First-principles data

- hydrogen incorporated interstitially at the coincidence phase boundary between (110)-oriented NiAl and (0001)-oriented ruthenium, interfacial solute density of one atom per 0.93 nm², 8:15 surface cells in coincidence at 30°, ruthenium layer strained by -0.2% and -2.2%: RPBE (remark: the same calculation in r2SCAN missed its lab check; an idealized interface, with no sites tried inside the Ru; the conductor would break within itself first) change in Griffith work of interfacial separation per solute atom (Rice-Wang, negative if embrittling), solute on the ruthenium fracture surface -0.68 eV
- fourth transition state in the aqueous cleavage of the Si-N bond of Si(NH2)3-NHSi(OH)3 (a cluster model of silicon nitride) by acid hydrolysis with H3O⁺, 3 further explicit waters, etchant at 1 mol/L, associative path; at this point: 3 H transfers: ωB97M-V/SMD//B3LYP-D4 Wiberg bond order between the central Si and the leaving N 0.67, IAO atomic charge at the Si centre 1.74 e, charge of the departing N atom in the intrinsic atomic orbital basis -1.17 e
- S + Lu system (two neutral atoms in free space), lowest state found, φ defined by V(r) = (Z_1Z_2e²/4πε_0r)φ(r): scalar-relativistic r2SCAN (remark: not checked against measurements) screening function Φ(R = 0.6 Å) 0.0314, screening function Φ(R = 0.7 Å) 0.0214, screening function Φ(R = 0.8 Å) 0.0151, screening function Φ(R = 0.9 Å) 0.0106, screening function Φ(R = 1 Å) 0.00737, screening function Φ(R = 1.1 Å) 0.00512
- bare Co(0001), Cl atom (bonded to Mo) of intact adsorbed MoCl5, coverage 1.19 per nm²: r2SCAN+rVV10 (remark: at best metastable, as a reacted form is lower) bond distance R(Cl–Mo) 2.33 angstrom, z − z(top heavy atom of the adsorbate-free surface) 4.5 angstrom
- baddeleyite (zirconia), Sb-on-Zr substitution (Sb_Zr), charge 0, spin 1/2, about C1 symmetry, nucleus: O with 3 Zr at 2.16 to 2.28 Å and 1 Sb at 2.23 Å, 2.23 Å from the atom with the most spin: r2SCAN on HSE06 geometries (remark: this charge is never the stable one) quadrupolar coupling constant χ of oxygen-17 -2.33 MHz, N↑ − N↓ in the atom's Voronoi cell 0.092 electrons
- 4-atom Cu nanocluster on the Ge(100)-(2×1) surface whose dimer atoms are each terminated by one H, minimum-energy configuration found, non-reacted with the surface: HSE06+D3(BJ)//r2SCAN+rVV10 (remark: the same calculation in r2SCAN+rVV10 missed its lab check; an atom lies within the surface; may include a change of the surface itself; includes the cost of raising sunken adatoms to the surface; rests on an intact structure that is metastable against reacting with the surface; the flat form isn't level) average adatom–adatom binding energy per atom of the cluster, isolated-adatom reference (positive = attractive) 0.74 eV
- substrate-free HfO₂ film 5 cation layers thick, cut parallel to the (111) plane of the cubic Fm-3m crystal, in-plane lattice relaxed, with areas as cut, bare, held to its symmetry: r2SCAN+rVV10 (remark: not checked against measurements; keeps its phase only while its symmetry is held) γ_surf (mean of both faces) 1.20 J/m², ΔE_tot w.r.t. the bulk P21/c phase 532.0 meV per cation, absolute difference in E_vac between the top and bottom surfaces 0.00 eV
- clean Cu(111), one impact of a neutral 75 eV Ar atom, perpendicular incidence, nominal impact point 0.1 Å from the topmost Cu, incidence axis 0.10 Å from Cu in the top layer and 1.36 Å from Cu 2.1 Å below that layer, T_s = 0 K, depth zero at the host's topmost atom and increasing into the bulk: r2SCAN molecular dynamics (remark: the pseudopotentials make the closest collision's repulsion too high; one trajectory, not a mean) instantaneous penetration depth of the projectile at 0.7 fs -3.97 angstrom, instantaneous penetration depth of the projectile at 4.1 fs -3.32 angstrom, instantaneous penetration depth of the projectile at 7.5 fs -2.67 angstrom, instantaneous penetration depth of the projectile at 10.9 fs -2.02 angstrom, instantaneous penetration depth of the projectile at 14.5 fs -1.38 angstrom, instantaneous penetration depth of the projectile at 17 fs -1.03 angstrom
- dissociation of adsorbed cyclo[C(CH(CH₃)₂)CH₂CH₂CH(CH₃)CH₂CH₂] into cyclo[C(CH(CH₃)₂)CH₂CH₂CH(CH₃)CH₂CH]* and H* on Ru(101̄1): rev-vdW-DF2 (remark: not checked against measurements) ΔE of reaction with adsorbates at infinite separation -0.71 eV
- OH-terminated α-cristobalite SiO₂(101), 4.9 single SiOH/nm², reaction O-AlEt2* + H2O + H2O → O-AlEt(OH)* + C2H6 + H2O (co-reactant's ligand exchange; following O-H* + AlEt3 → O-AlEt2* + C2H6; the grafted Al is bonded to one O and one OH of the surface), periodic surface cell, 1.63 nm²: HSE06-D3(BJ)//r2SCAN+rVV10 (remark: r2SCAN+rVV10 missed its lab check on barriers) surface reaction barrier from the adsorbed reactant, E_act 0.75 eV, apparent barrier referenced to separated reactants -0.77 eV, ΔE‡_rev (adsorbed products) 2.30 eV, energetic span δE, max(E_j − E_i) with state j after state i, desorption included 1.22 eV
- beta-silicon nitride (space group P6₃/m), pair made of a C-on-Si substitution and a C-on-Si substitution (C_Si–C_Si), charge -4, C1 but nearly Cs symmetry, local vibrational mode: the 3rd highest of 5 found about its light atoms: HSE06 at r2SCAN's lattice (remark: the structure may be metastable in r2SCAN; further local modes may be missing; may lie within the host's longitudinal optical band) harmonic frequency ω 1229 cm-1
- aqueous-phase [GaCl(H₂O)₅]2+, singlet state, octahedral geometry: ωB97M-V/SMD//B3LYP-D4 with 12 explicit outer waters Σq_IAO(outer H2O) 0.75 e